DFT results

rhombohedral SnSi₇C₈ (R3m) by rSCAN -> hole eff. mass (directional harmonic avg.) 0.606 mₑ